Crystal, Space group, Functional, Volume [Å³ per atom]
ZnMg2O3, Immm, PBEsol, 10.5